DFT results

Within LAK on r²SCAN geometries, Zn2SnO4 (P4122) with 6.25% of the Zn sites occupied by Ti (1.5×10²¹ cm⁻³) (periodic neutral impurity centers of point group 2, first coordination shell of 6 O, pristine r2SCAN lattice vectors, non-SOC calculation) (remark: not checked against measurements) is found to have a proportion of the CBM wavefunction residing on Ti of 1.3 % and an Ec(minority spin) − Ec(majority spin) of 0.016 eV.

Within r2SCAN, diamond (Fd-3m) with Te on 0.781% of the C sites (1.4×10²¹ cm⁻³) (periodic array of neutral dopants, at the undoped r2SCAN lattice, site symmetry 3m, no spin-orbit coupling) (remark: not checked against measurements; another form is close in energy, and other methods may prefer it; the conduction band edge is ill-defined) is found to have a shift of the lowest split CBM level upon doping of -0.685 eV, a spectral weight of the lowest level of the split conduction band edge of 25 %, a doping-induced shift of the second-lowest level of the split conduction band edge of -0.081 eV, a spectral weight of the first excited sublevel of the split conduction band minimum (CBM) of 50 %, a dopant-induced energy shift of the third-lowest level arising from conduction-band-edge splitting of 0.160 eV and a spectral weight of level 3 (third-lowest in energy) of the split conduction band edge of 20 %.

Within optB88-vdW//rev-vdW-DF2, the bond-breaking step MoOCl3* → MoOCl2* + Cl* on hydrogen-precovered molybdenum (110), 10.7 H nm⁻² (supercell area of 1.12 nm²) (remark: the same calculation in rev-vdW-DF2 missed its lab check on clean surfaces' barriers; it may split as it lands; the barrier may be too low, as DFT didn't follow the whole path) is found to have an activation energy (Ea) relative to the adsorbed reactant state of 0.24 eV.

Within r2SCAN, an extra Ta atom in amorphous In2O3 (charge +5, mean over cells) (remark: not checked against measurements; a learned potential made the glass; a saddle is unconfirmed; a lower path may be missing) is found to have an energy barrier to migrate 10 Å from the most stable site of 7.57 eV.